| crystal | symmetry | case | method | remark | result |
|---|---|---|---|---|---|
| Zr2CN | P4/mmm | - | LDA | - | density of states within about 0.2 eV of the Fermi level 0.251 states/eV per atom; mean Fermi velocity 7.943 10⁵ m/s |
| Ca2Au2Pb(100) slab | No. 127 | 11.9 Å thin film | r²SCAN | doubtful | density of states within about 0.2 eV of the Fermi level 0.463 states/eV per atom |
| Ta2NbSi6 | C222 | (001) surface, 19.8 Å film | GGA-PBE | - | density of states within about 0.2 eV of the Fermi level 0.587 states/eV per atom |
| hcp elemental ruthenium(0001) slab | - | 17.0 Å thin film | MS2 | - | density of states within about 0.2 eV of the Fermi level 0.936 states/eV per atom |
| AgCu2Sn | No. 31 | - | GGA-PBE | - | density of states within about 0.2 eV of the Fermi level 0.284 states/eV per atom |
| ZrPtSe2Te2 | No. 6 | - | GGA-PBEsol | doubtful | density of states within about 0.2 eV of the Fermi level 0.148 states/eV per atom |
| HfTiGe2Si2(100) slab | No. 5 | 4.3 Å thin film | LDA | - | density of states within about 0.2 eV of the Fermi level 0.615 states/eV per atom |
| InTe | Fm-3m | - | r2SCAN+SOC | - | density of states within about 0.2 eV of the Fermi level 0.473 states/eV per atom; mean Fermi velocity 9.505 10⁵ m/s |